First-principles data

## isolated slab with 6 metal-atom layers built from bulk ferroelectric Pca21 ZrO₂ in the (111) orientation, polar axis c, with 1 × (OH⁻ added on the positive face and H⁺ added on the negative face), doped with 2 Y for Zr and 1 O vacancy per 46 Å² cell, dopants in the outermost cation layer at the polarization's negative face
r2SCAN on r2SCAN+rVV10 geometries results
remark: not checked against measurements; includes a lasting rearrangement of the host
dopant formation energy with bixbyite Y₂O₃ as source and monoclinic ZrO₂ as sink: -0.395 eV per Y